At the HSE06 hybrid DFT level, a substitutional Mg impurity at the Hf site complexed with a substitutional N impurity at the O site in monoclinic HfO<sub>2</sub> [P2<sub>1</sub>/c, No. 14] (remark: the host may rearrange around N_O(+3)) shows a complex binding energy ((Mg<sub>Hf</sub>-N<sub>O</sub>)<sup>+</sup> from Mg<sub>Hf</sub><sup>2-</sup> + N<sub>O</sub><sup>3+</sup>, > 0 is attractive) of 2.83 eV. At the r2SCAN meta-GGA level, a substitutional Mg impurity at the In site complexed with a substitutional Sn impurity at the In site in ZB InP shows a complex binding energy ((Mg<sub>In</sub>-Sn<sub>In</sub>)<sup>0</sup> from Mg<sub>In</sub><sup>-</sup> + Sn<sub>In</sub><sup>+</sup>, > 0 is attractive) of 0.29 eV.